Computed values

| Compound | Symmetry | Theory | Remark | Result |
|---|---|---|---|---|
| 2D heterostructure BiBrTe/CdPSe3 | - | r2SCAN+rVV10 with HSE06 band edges | this method failed a lab check: barrier for holes | hole barrier from the lower sheet into the upper -0.313 eV |
| SnO (001)/CaTiO3 (010) interface | - | r2SCAN+rVV10 with HSE06 band edges | - | valence offset (film less substrate) 2.48 eV; conduction offset (film less substrate) -1.21 eV |
| RbO (011) with a Cu (100) overlayer | - | r2SCAN+rVV10 | - | shortest distance across 3.37 Å; interface dipole 2.84 eV |
| CuNi6Ti | P4/mmm, no. 123 | r2SCAN meta-GGA | - | bulk modulus 208 GPa |
| P4/nmm ThOTe(001) on P21/m HfSe3(001) | - | r2SCAN+rVV10 with HSE06 band edges | - | valence offset (film less substrate) 0.288 eV; conduction offset (film less substrate) 0.00306 eV |
| GaAs0.875Sb0.125/In0.1875Al0.6875Ga0.125As on GaAs(001) | - | HSE06+SOC | - | electron barrier from the first layer into the second 0.249 eV; hole barrier from the first layer into the second 0.537 eV; calculated first layer's gap 1.06 eV; calculated second layer's gap 1.84 eV |
| MgF2 (101) with an IrO2 (101) overlayer, coincidence cell 2 | - | r2SCAN+rVV10 | - | shortest distance across 2.03 Å; interface dipole 0.174 eV |
| Pd (110) with a Nb5B6 (010) overlayer | - | r2SCAN+rVV10 | - | work of separation 5.12 J/m²; shortest distance across 2.22 Å; contact potential -1.04 eV |
| Sc2Se3 (111) with a TiAlN2 (001) [rock salt (100)] overlayer | - | r2SCAN+rVV10 | this method failed a lab check: work of separation | work of separation 0.838 J/m² |
| Cu (001)/CaWO4 (001) | - | r2SCAN+rVV10 | - | spacing 2.10 Å |
| CaZn2P2 (0001)/AlP (111)B interface, coincidence cell 2 | - | r2SCAN+rVV10 with HSE06 band edges | - | valence offset (film less substrate) 1.71 eV; conduction offset (film less substrate) 0.940 eV |
| SrCN2 (01-12) with an YP (100) overlayer | - | r2SCAN+rVV10 with HSE06 band edges | this method failed a lab check: a barrier's change between two metals on one substrate | electron barrier 1.94 eV; hole barrier 2.47 eV |
| junction between β-Al0.25In0.5Ga1.25O3 and β-In0.25Ga1.75O3, coherently strained to (010)-oriented β-Al0.25In0.5Ga1.25O3 | - | a dielectric-dependent hybrid+SOC | this method failed a lab check: barrier for holes | hole barrier from the first layer into the second 0.103 eV |
| rhombohedral Al2O3 (0001) with a Tl2O (0001) overlayer | - | r2SCAN+rVV10 | - | work of separation 0.587 J/m²; shortest distance across 2.75 Å; interface dipole -0.344 eV |
| AsAu5Pd6 | Cmmm, no. 65 | r2SCAN meta-GGA | - | formation energy -0.19 eV/atom |
| Ru (10-10) with a NbAs2 (20-1) overlayer | - | r2SCAN+rVV10 | - | work of separation 3.91 J/m²; shortest distance across 2.37 Å; contact potential 0.259 eV |
| InNbO4 (11-1) with a Ni (100) overlayer | - | r2SCAN+rVV10 | - | shortest distance across 1.90 Å; interface dipole 0.177 eV |
| junction between InAs and AlAs0.25Sb0.75, coherently strained to (001)-oriented InP | - | HSE06+SOC | - | electron barrier from the first layer into the second 1.05 eV; hole barrier from the first layer into the second -0.109 eV; calculated first layer's gap 0.319 eV; calculated second layer's gap 1.26 eV |
| Pd (111)/InTaO4 (010) | - | r2SCAN+rVV10 | - | spacing 2.05 Å |
| InNbO4 (110)/SiC (110) (F-43m) interface | - | r2SCAN+rVV10 with HSE06 band edges | - | valence offset (film less substrate) -2.28 eV; conduction offset (film less substrate) 0.362 eV |
| triclinic HfZrO4 (101) [baddeleyite (-101)] with a NiTe2 (0001) overlayer | - | r2SCAN+rVV10 | this method failed a lab check: work of separation | work of separation 0.513 J/m² |
| Cu3Au (111)/LaAlO3 (10−14) | - | r2SCAN+rVV10 with HSE06 band edges | - | electron barrier 1.77 eV |
| GdTaO4 (11-1) with a ZnWO4 (111) overlayer | - | r2SCAN+rVV10 | - | work of separation 1.15 J/m²; shortest distance across 2.00 Å; interface dipole 0.363 eV |
| SrCuAs (0001)/Sr4As2O (101) interface, coincidence cell 2 | - | r2SCAN+rVV10 with HSE06 band edges | - | valence offset (film less substrate) 1.22 eV; conduction offset (film less substrate) -0.00104 eV |
| I41/amd GdVO4(110) on Fm-3m RbCl(100), fit 2 | - | r2SCAN+rVV10 | - | work of separation 0.406 J/m²; shortest distance across 2.59 Å; interface dipole 1.81 eV |
| cubic C (100) with an AlF3 (01-12) overlayer | - | r2SCAN+rVV10 | - | work of separation 0.424 J/m²; shortest distance across 2.54 Å; interface dipole 0.706 eV |
| IrF3 (01-12)/hexagonal GaN (10-10) interface | - | r2SCAN+rVV10 with HSE06 band edges | - | valence offset (film less substrate) 0.297 eV; conduction offset (film less substrate) 0.328 eV |
| P6/mmm HfB2(11-20) on Pca21 HfO2(100) | - | r2SCAN+rVV10 | this method failed a lab check: work of separation | work of separation 2.49 J/m² |
| Fm-3m RbCl(100) on Fd-3m Si(111) | - | r2SCAN+rVV10 | - | shortest distance across 2.22 Å |
| P-3m1 Ti2O(0001) on R-3m Y2C(0001) | - | r2SCAN+rVV10 | - | work of separation 3.12 J/m²; shortest distance across 2.16 Å; contact potential 1.06 eV |
| Li3PO4 (101) with a TiAlN2 (001) [rock salt (100)] overlayer | - | r2SCAN+rVV10 with HSE06 band edges | this method failed a lab check: a barrier's change between two metals on one substrate | electron barrier 1.44 eV; hole barrier 6.52 eV |
| RbNdSe2 (10-11)/Si (111) interface, coincidence cell 3 | - | r2SCAN+rVV10 with HSE06 band edges | 4f levels left out | valence offset (film less substrate) -1.63 eV; conduction offset (film less substrate) -0.235 eV |